Within rev-vdW-DF2//r2SCAN+rVV10, the HBr + chlorinated monoclinic HfO₂(1̄11) system with 2.3 terminal and 6.9 bridging Cl per nm² (coverage 0.76 per nm², intact) (remark: not checked against measurements) is found to have an adsorption energy (negative if bound) of -0.26 eV.
Within RPBE//rev-vdW-DF2, MoSi₂ deposition via Mo(C₆H₆)₂(g) + Si₂H₆(g) → MoSi₂(s) + 2 C₆H₆(g) + 3 H₂(g) (remark: this method missed its lab check, putting depositions too far uphill) is found to have an electronic energy of reaction of -3.37 eV, a reaction free energy at 200 °C with each gas at 1 bar of -5.09 eV, a reaction free energy at 300 °C with each gas at 1 bar of -5.43 eV and a reaction free energy at 400 °C with each gas at 1 bar of -5.76 eV.
Within rev-vdW-DF2, F_Si in CoSi₂(110) (Co/Si-terminated, site depth 1.9 Å) (remark: metastable, as the impurity lies over 1 eV lower away from the site) is found to have a height of F relative to the top atomic plane of the clean surface of -2.34 angstrom, a shift of F from its lattice site of 0.56 angstrom, a nearest-neighbor F–Co distance of 2.11 angstrom, a nearest-neighbor F–Si distance of 2.54 angstrom, a Bader effective charge of F of -0.71 e and a greatest distance moved by a host atom of 0.23 angstrom.
An O atom (bonded to 3 In; to 4 In without the defect; 3.04 Å from the defect) at an O vacancy holding one H (charge -1; as H on metal; the missing O was bonded to 3 In and 1 Zn; nearest metals Ga at 1.6 Å, In at 1.7 Å, In at 2.4 Å, Zn at 3.0 Å and In at 3.6 Å) in amorphous In-Ga-Zn oxide (In:Ga:Zn = 2:1:1) was studied in DFT-r2SCAN (remark: such values missed their lab check; a learned potential made the glass; metals trap two of the electrons, and in HSE06 such forms are almost never as stable as charge +1), where its ¹⁷O quadrupolar coupling constant C_Q equals -5.36 MHz and its η (EFG) equals 0.74.